Simulation summary

PBEsol+DMFT run on NaCuMnSe₂ (space group Cm), point defect Zn_Cu, 1 out of 6 finished: largest lasting moment of a d shell in the paramagnet = 4.759 μB, largest instantaneous moment of a d shell = 4.785 μB
PBEsol+DMFT run on Bi₂O₂Te (space group I4/mmm), point defect Co_Bi, 1 out of 10 finished: largest lasting moment of a d shell in the paramagnet = 2.851 μB, largest instantaneous moment of a d shell = 2.883 μB
PBEsol+DMFT run on WC-type RuB finished: largest lasting moment of a d shell in the paramagnet = 0.055 μB, largest instantaneous moment of a d shell = 1.509 μB
PBEsol+DMFT run on Fe₃Co₂Pt₄Ni (space group Pmm2) finished: largest lasting moment of a d shell in the paramagnet = 2.501 μB, largest instantaneous moment of a d shell = 2.760 μB
PBEsol+DMFT run on full-Heusler MnCo₂Si, point defect Au_Si, 12.5% Au substitution finished: largest lasting moment of a d shell in the paramagnet = 3.346 μB, largest instantaneous moment of a d shell = 3.538 μB
PBEsol+DMFT run on ordered TiCoNiGa₀.₅Al₀.₅ (space group P4̄m2) finished: largest lasting moment of a d shell in the paramagnet = 0.433 μB, largest instantaneous moment of a d shell = 1.592 μB
PBEsol+DMFT run on HfFeIrGa (space group F4̄3m), (110) surface, 8.7 Å thick layer finished: largest lasting moment of a d shell in the paramagnet = 1.916 μB, largest instantaneous moment of a d shell = 2.373 μB, mass enhancement of the quasiparticles = 2.997
PBEsol+DMFT run on Mg2CoWO6 (space group R3), Ni substituting for Mg (site 1 of 2), 1 in 8 finished: largest lasting moment of a d shell in the paramagnet = 2.842 μB, largest instantaneous moment of a d shell = 2.873 μB
PBEsol+DMFT run on V₃Mo₅N₈ (space group P6̄m2) finished: largest lasting moment of a d shell in the paramagnet = 0.348 μB, largest instantaneous moment of a d shell = 1.774 μB
PBEsol+DMFT run on YMnCrSi2 (space group I-4m2) finished: largest lasting moment of a d shell in the paramagnet = 2.618 μB, largest instantaneous moment of a d shell = 3.129 μB
PBEsol+DMFT run on Ir₄NiCuGa₂ (space group P4/mmm), neutral point defect Va_Cu, 32 atoms/cell finished: largest lasting moment of a d shell in the paramagnet = 0.345 μB, largest instantaneous moment of a d shell = 1.081 μB
PBEsol+DMFT run on VPt₃Se₅Te₃ (space group P3m1), point defect Bi_Pt (site 3 of 3), 1 out of 9 finished: largest lasting moment of a d shell in the paramagnet = 2.096 μB, largest instantaneous moment of a d shell = 2.561 μB
PBEsol+DMFT run on LaHfCo₁₀ (space group Pmmm), neutral point defect Va_Co (site 3 of 5), 24 atoms/cell finished: largest lasting moment of a d shell in the paramagnet = 0.958 μB, largest instantaneous moment of a d shell = 1.670 μB
PBEsol+DMFT run on Co₂Ag (space group P3̄m1), (101̄1) surface, 4.5 Å thick layer finished: largest lasting moment of a d shell in the paramagnet = 1.585 μB, largest instantaneous moment of a d shell = 1.851 μB, mass enhancement of the quasiparticles = 4.000
PBEsol+DMFT run on CdCoOS, (100) film, roughly 11 angstroms thick, using the ordered phase's crystallographic axes, outermost cadmium atoms replaced by calcium (remark: doubtful: the cells may differ in a second way, such as a distortion that only some of them made, so their differences needn't come from the stated change) finished: largest lasting moment of a d shell in the paramagnet = 2.525 μB, largest instantaneous moment of a d shell = 2.606 μB
PBEsol+DMFT run on PtMn (space group P4/mmm), V substituting for Pt, 1 in 16 finished: largest lasting moment of a d shell in the paramagnet = 3.682 μB, largest instantaneous moment of a d shell = 3.825 μB